Calculated properties

| formula | space group | case | expt. | functional | remark | E_surf [J m⁻²] |
|---|---|---|---|---|---|---|
| CdHgZn3S5 | R3m | (11-20) surface, 5.9 Å film | - | PBE | doubtful: it includes the strain energy of another functional's geometry | 0.38 |
| rock salt lanthanum monotelluride (001) | Fm-3m, #225 | 19.5 Å thick film | - | PBE | - | 0.36 |
| AsIn3PSb (100) | Imm2, #44 | 10.9 Å thick film | - | PBEsol | - | 0.52 |
| CdO2Zn (110) | P4/mmm, #123 | 9.2 Å thick film | - | r2SCAN | - | 0.58 |
| Ni2Pd (10-10) | P-3m1, #164 | 11.4 Å thick film | - | revPBE | doubtful: it includes the strain energy of another functional's geometry | 1.56 |
| Rh3Te4 | C2/m | (001) surface, 17.8 Å film | - | AM05 | doubtful: it includes the strain energy of another functional's geometry | 1.14 |
| GaAlAs2 | P3m1 | (11-20) surface, 8.0 Å film | - | PBE+D3 | doubtful: it includes the strain energy of another functional's geometry | 0.77 |
| stishovite (silicon dioxide) | P42/mnm, #136 | (110) face, 11.9 Å thick film | SiO2 (amorphous): mean surface energy = 0.26 J/m² (siloxane (Si-O-Si) surface) | r2SCAN | - | 1.41 |
| Ga3InP4 (11-20) | P3m1, #156 | 9.9 Å thick film | - | r2SCAN | doubtful: it includes the strain energy of another functional's geometry | 0.69 |
| BInP2 (11-20) | R3m, #160 | 7.4 Å thick film | - | PBE | - | 0.10 |
| B2 ruthenium monoaluminide (110) | Pm-3m, #221 | 16.8 Å thick film | - | r2SCAN+rVV10 | doubtful: it includes the strain energy of another functional's geometry | 2.76 |
| As2In3P (100) | Imm2, #44 | 8.5 Å thick film | - | PBE | doubtful: it includes the strain energy of another functional's geometry | 0.48 |
| YSc4N5 | Immm | (010) surface, 6.9 Å film | - | revTPSS | doubtful: it includes the strain energy of another functional's geometry | 1.27 |
| O4RuW (010) | Cmmm, #65 | 10.2 Å thick film | - | r2SCAN | doubtful: it includes the strain energy of another functional's geometry | 1.21 |
| Ta2O5 | Cmmm | (010) surface, 13.1 Å film | - | r2SCAN | doubtful: it includes the strain energy of another functional's geometry | 0.84 |
| orthorhombic PtSi | Pnma | (001) surface, 6.0 Å film | - | WC | doubtful: it includes the strain energy of another functional's geometry | 1.79 |